MgHg3Se4 [Pc], -1% strain applied along the [001] axis
functional: DFT (r2SCAN)
largest Hg–ligand distance in the first coordination shell: 2.690 Å
mean lateral strain ε_lat: 0.365 %